Task: estimate the PET-MAD-S 1.6 (machine-learned potential) result for CsKF2 (P4/mmm) (remark: doubtful: the cell and its end members may not have kept one structure).
Answer: enthalpy of mixing ΔH_mix from the Fm-3m end members CsF and KF 65.98 meV per atom

Task: estimate the B3LYP result for Cs7KF8 (Fm-3m) (remark: doubtful: it includes the strain energy of another functional's geometry).
Answer: enthalpy of mixing ΔH_mix from the Fm-3m end members CsF and KF 15.69 meV per atom

Task: estimate the DFT-r2SCAN result for Cs3KF4 (Pm-3m) (remark: doubtful: the cell and its end members may not have kept one structure).
Answer: enthalpy of mixing ΔH_mix from the Fm-3m end members CsF and KF 41.09 meV per atom